formula	space group	system	method	surface formation energy [J/m^2]
Ti2VC	P6_3/mmc	(11-20) surface plane, d_slab = 5.9 Å	r²SCAN	2.30
BaAg3Sb2	C2/m	(110) surface plane, d_slab = 8.8 Å	MACE-MPA-0 (machine-learned potential)	0.51
CdHg2SeTe2	Imm2	(100) surface, 11.3 Å film	GGA-PBEsol	0.22
InBi3Te4	I4/mmm	(100) surface, 16.0 Å film	r²SCAN	0.21